Calculated properties

A15 PdV3 / r²SCAN / formation energy from the elements -0.16 eV per atom
trigonal Cl6VZr [P-31m] / r2SCAN+D4 / formation energy from the elements -1.99 eV per atom